Calculated properties

monoclinic SnCoSi (space group P2_1/m)
functional: DFT (PBEsol)
room-temperature resistivity: 25.1 μΩ cm